Simulation summary

crystal	system	theory	remark	s-projected atomic spin population (PAW sphere) [electrons]	p-orbital spin population in the atom's PAW sphere [electrons]
amorphous InGaZnO4	O atom (neighbours Ga at 1.84 Å (which has 4 O), In at 2.09 Å (5 O), In at 2.13 Å (4 O); 2.38 Å from the defect) at an O vacancy (charge +1; the missing O was bonded to 2 In, 1 Ga and 1 Zn; nearest metals In at 1.8 Å, In at 2.1 Å, Ga at 2.1 Å, Zn at 2.7 Å and In at 3.1 Å)	r2SCAN meta-GGA	a learned potential made the glass	0.008	0.077